We ran HISS on TiWGe2Si2 in F222 and found that its D(E) averaged from about 0.4 eV below to about 0.4 eV above EF is 0.183 states/eV per atom.
When a (10-10)-oriented surface of Pd6Ge2As in P-62m, No. 189 (5.9 Å thick) is calculated with HSE03, the D(E) averaged from about 0.2 eV below to about 0.2 eV above EF is 0.360 states/eV per atom.